First-principles data

Within RPBE, CrB-type PdZr (compare: elements) is found to have an electronic band gap from the Hammer–Hansen–Nørskov (RPBE) functional of 0.00 eV.
palmierite-type Nb2Ba3O8 (compare: mixture) was studied in RPBE, where its electronic band gap from the Hammer–Hansen–Nørskov (RPBE) functional equals 4.65 eV.